Calculated properties

the gas-phase ion-pair formation e⁻ + GeF(NH2)3 → Ge(NH2)3⁺ + F⁻ + e⁻ by CCSD(T)//ωB97X-D3(BJ) (remark: not checked against measurements) -> thermochemical threshold at 0 K 8.39 eV
gas-phase dissociative electron attachment e⁻ + Te(iPr)F → TeF + iPr⁻ by r2SCAN-D4//ωB97X-D3(BJ) (remark: not checked against measurements) -> thermochemical threshold at 0 K 2.38 eV
gas-phase dissociative electron attachment e⁻ + MoO2Cl2(NHMe2) → MoO2Cl(NHMe2)⁻ + Cl by ωB97M-V//ωB97X-D3(BJ) (remark: not checked against measurements; far from the other functionals) -> thermochemical threshold at 0 K 1.89 eV
the gas-phase ion-pair formation e⁻ + Mn(MeCp)(CO)3 → Mn(CO)3⁺ + MeCp⁻ + e⁻ by PBE0-D3(BJ)//ωB97X-D3(BJ) (remark: not checked against measurements; the double hybrid and the other functionals disagree) -> thermochemical threshold at 0 K 9.54 eV